PET-MAD-S 1.6 (machine-learned potential) run on Na4Ag3AuTe2Se2 (No. 42) (remark: doubtful: the cell and its end members may not have kept one structure) finished: mixing energy relative to Na2Ag2TeSe and Na2Au2TeSe in the P4mm structure = -3.321 meV/atom
PET-MAD-S 1.6 (machine-learned potential) run on Na2AgAuTeSe (Pmm2) finished: mixing energy relative to Na2Ag2TeSe and Na2Au2TeSe in the P4mm structure = -7.241 meV/atom